Within r2SCAN, tetragonal YbSiN2 (I-42d) is found to have a net spin moment of 0.00 μ_B/atom.
rhombohedral BiIn31Sn8S32 (R3) was studied in HSEsol, where its net spin moment equals 0.00 μ_B/atom.
Er2MnN3 (Immm) was studied in r2SCAN (remark: 4f moments left out), where its net spin moment equals 0.00 μ_B/atom.
Within r2SCAN, Ta8Re4Au3 (I4/mmm) is found to have a net spin moment of 0.00 μ_B/atom.
Within r2SCAN, LaMgGa (P-62m) is found to have a net spin moment of 0.00 μ_B/atom.
Within r2SCAN+D4, orthorhombic GeSiTe (Cmcm) is found to have a net spin moment of 0.00 μ_B/atom.
Bi2CrSiO8 (P21/m) was studied in r2SCAN, where its net spin moment equals 0.00 μ_B/atom.
Within r2SCAN+rVV10, trigonal Zn2InAsTe2 (P3m1) is found to have a net spin moment of 0.00 μ_B/atom.
rhombohedral Ta4Se9 (R3m) was studied in r2SCAN+rVV10 (remark: the magnetic order is undecided), where its net spin moment equals 0.05 μ_B/atom.
trigonal Gd6O(CO3)6(OH)4 (P3) was studied in r2SCAN (remark: the magnetic order is undecided), where its net spin moment equals 0.00 μ_B/atom.
Ca3Ru4Ge4 (I-43m) was studied in r2SCAN, where its net spin moment equals 0.00 μ_B/atom.
monoclinic Cu2MgHfO4 (P2/m) was studied in r2SCAN, where its net spin moment equals 0.00 μ_B/atom.
Within r2SCAN, MgBe4Ga2Si2N8 (P2/c) is found to have a net spin moment of 0.00 μ_B/atom.
orthorhombic PdThS3 (Pnma) was studied in r2SCAN+rVV10, where its net spin moment equals 0.00 μ_B/atom.
Rb3BaIO6 (R-3c) was studied in r2SCAN, where its net spin moment equals 0.00 μ_B/atom.
Mg6SeS5 (C2/m) was studied in r2SCAN, where its net spin moment equals 0.00 μ_B/atom.
Within r2SCAN, hexagonal TmAl26B54 (P6/mmm) (remark: 4f moments left out) is found to have a net spin moment of 0.00 μ_B/atom.
Within r2SCAN, rhombohedral Hf2ZrIn2N2 (R-3m) is found to have a net spin moment of 0.00 μ_B/atom.
Within r2SCAN, rhombohedral Tm6Ni13Zn3 (R-3m) (remark: 4f moments left out; the magnetic order is undecided) is found to have a net spin moment of 0.03 μ_B/atom.
Sr3Sb2O (P-62m) was studied in r2SCAN, where its net spin moment equals 0.00 μ_B/atom.
Within r2SCAN, tetragonal ordered Zr3Ge0.5Si0.5 (P-4) is found to have a net spin moment of 0.00 μ_B/atom.
tetragonal SrNdGaO4 (P4/nmm) was studied in r2SCAN (remark: 4f moments left out), where its net spin moment equals 0.00 μ_B/atom.
Within r2SCAN+rVV10, monoclinic Ta3MoS8 (Cm) (remark: the magnetic order is undecided) is found to have a net spin moment of 0.08 μ_B/atom.
rhombohedral Li2Ni6O7 (R-3m) was studied in r2SCAN+U+rVV10, where its net spin moment equals 0.00 μ_B/atom.